DFT results

## rhombohedral BaLaNO (11-20) surface (No. 160), 9.4 Å film
DFT-PBEsol results
ionization energy: 2.22 eV

## monoclinic PoHgSe2 (No. 12), two-dimensional (2D) nanosheet, 1 layer
MGGAC results
ionization energy: 5.98 eV